cubic SiC [F-43m], substitutional Mg on the Si site at the Si-core 90° Shockley partial, Burgers vector 1/6⟨112⟩, line along ⟨110⟩, glide plane (111), core structure: glide set, with the double-period reconstruction, one defect per 12.3 Å of line by r2SCAN → Mg nearest-neighbour distance at the dislocation core (q = 0) 2.04 Å, Löwdin Q(Mg), core site, charge state 0 1.57 e, lowest-energy site to core center distance (q = 0) 0.7 Å, ΔV/V (Voronoi) of its most favorable site in the clean core (q = 0) 10.9 %
cubic GaSb [F-43m], Mg_Ga at the Sb core of the 30° Shockley partial dislocation, Burgers vector 1/6⟨112⟩, line along ⟨110⟩, glide plane (111), core structure: glide set, with its core atoms paired along the line, one defect per 17.3 Å of line by r2SCAN → Mg nearest-neighbour distance at the dislocation core (q = -1) 2.77 Å, Löwdin Q(Mg), core site, charge state -1 1.35 e, lowest-energy site to core center distance (q = -1) 2.4 Å, ΔV/V (Voronoi) of its most favorable site in the clean core (q = -1) 7.0 %